Computed values

formula, system, method, remark, energy of the heaped or upright form less the flat-lying form [eV]
"Ir6 cluster on defective freestanding 1L-MoS2, with 1 of every 16 top-face S atoms missing", no chemical reaction with the support, r²SCAN+rVV10, this method missed its lab check; the flat form isn't level, -1.13
3-atom Co cluster on TiN(111) capped by 1 ML F occupying the N sites of the following layer, no chemical reaction with the support, r²SCAN+rVV10, this method missed its lab check; rests on an intact structure that is metastable against reacting with the surface; an idealized termination, -0.08
Cu cluster (n = 6) deposited on α-cristobalite SiO2(101) with 4.9 Q³ (single) silanols per nm², no chemical reaction with the support, r²SCAN+rVV10, this method missed its lab check; the flat form isn't level, -0.37
Pt_3/α-Al2O3(0001) (clean surface), no chemical reaction with the support, rev-vdW-DF2, the same calculation in r2SCAN+rVV10 missed its lab check; the flat form isn't level, 0.21